## amorphous indium gallium oxide with an atomic In:Ga ratio of 3:1, In atom (bonded to 6 O; 3.86 Å from the defect) at an O vacancy with one H 2.3 Å away (charge -1; as H on metal; the missing O was bonded to 3 In; the metals nearest to the vacant site are In at 1.3 Å, In at 2.0 Å, In at 2.5 Å, In at 3.7 Å and In at 3.8 Å)
r2SCAN meta-GGA results
remark: such values missed their lab check, which had only other elements; a learned potential made the glass; the structure isn't a minimum in HSE06; it may ionize in a larger cell; metals trap two of the electrons, and in HSE06 such forms are almost never as stable as charge +1
¹¹⁵In C_Q: 134 MHz
quadrupolar asymmetry parameter η_Q: 0.51

## amorphous In-Ga-Zn oxide (In:Ga:Zn = 1:1:2), O atom (neighbours Zn at 1.91 Å (which has 4 O), Zn at 1.96 Å (5 O), Zn at 2.03 Å (4 O), Zn at 2.05 Å (4 O); 2.58 Å from the defect) at interstitial H (charge -1; as H on metal; nearest metals Zn at 1.8 Å, Zn at 1.8 Å, Zn at 2.5 Å, Zn at 2.7 Å and In at 3.0 Å)
HSE06 ΔSCF on r2SCAN geometries results
remark: not checked against measurements; a learned potential made the glass; usually not the lowest form at this charge; without the cell's charged background, about 0.2 eV higher per unit of positive charge
O 1s core-level binding energy shift relative to the O average in the defect-free film: -0.37 eV